First-principles data

clean Cu(111), ordered monolayer of the phosphonic acid C6H2F5O3P (R-PO(OH)2 → RPO3H* + ½ H2, R = pentafluorophenyl), surface density 2.6 molecules per nm², 1 in each cell | rev-vdW-DF2 (remark: this kind of calculation missed its lab check; such changes were mostly too negative) | ΔWF upon coating: -0.13 eV
clean Cu2O(111), ordered monolayer of the sulfonic acid C18H38O3S (R-SO3H → RSO3* + H*, R = octadecyl, H* on a surface anion), surface density 3.23 molecules per nm², 1 in each cell | rev-vdW-DF2 (remark: this kind of calculation missed its lab check; such changes were mostly too negative; a non-stoichiometric surface may be more stable; includes a rearrangement of the surface) | coating-induced work function change Δφ from the vacuum level shift under flat-band conditions: -0.88 eV
(-111) face of bare monoclinic HfO2, ordered monolayer of the carboxylic acid C7H6O2 (R-COOH → RCOO* + H*, R = phenyl, H* on a surface anion), surface density 4.58 molecules per nm², 2 in each cell | BEEF-vdW on rev-vdW-DF2 geometries (remark: this kind of calculation missed its lab check; such changes were mostly too negative) | coating-induced work function change Δφ from the vacuum level shift under flat-band conditions: -1.94 eV
bare (0001) surface of α-Al2O3, ordered monolayer of the sulfonic acid C18H38O3S (R-SO3H → RSO3* + H*, R = octadecyl, H* on a surface anion), surface density 2.56 molecules per nm², 1 in each cell | r²SCAN+rVV10 on rev-vdW-DF2 geometries (remark: this kind of calculation missed its lab check; such changes were mostly too negative) | coating-induced work function change Δφ from the vacuum level shift under flat-band conditions: -0.22 eV
clean W(110), ordered monolayer of the alcohol C4H10O (R-OH → RO* + ½ H2, R = butyl), surface density 3.54 molecules per nm², 1 in each cell | rev-vdW-DF2 (remark: this kind of calculation missed its lab check; such changes were mostly too negative) | ΔWF upon coating: -2.00 eV
clean Ru(0001), ordered monolayer of the phosphonic acid C8H19O3P (R-PO(OH)2 → RPO3* + H2, R = octyl), surface density 4.54 molecules per nm², 2 in each cell | rev-vdW-DF2 (remark: this kind of calculation missed its lab check; such changes were mostly too negative) | ΔWF upon coating: -1.22 eV
bare rutile TiO2(110), ordered monolayer of the thiol C18H38S (R-SH → RS* + H*, R = octadecyl, H* on a surface anion), 3.49 molecules per nm², 2 per cell | r²SCAN+rVV10 on rev-vdW-DF2 geometries (remark: this kind of calculation missed its lab check; sensitive to the slab's thickness; such changes were mostly too negative; protons moved, so the layer isn't quite the equation's product) | coating-induced work function change Δφ from the vacuum level shift under flat-band conditions: -1.13 eV
clean TiN(100), ordered monolayer of the amine C18H39N (R-NH2 → RNH2*, R = octadecyl), surface density 4.48 molecules per nm², 2 in each cell | optB88-vdW on rev-vdW-DF2 geometries (remark: this kind of calculation missed its lab check; such changes were mostly too negative; noisy by about 0.05 eV) | ΔWF upon coating: -1.64 eV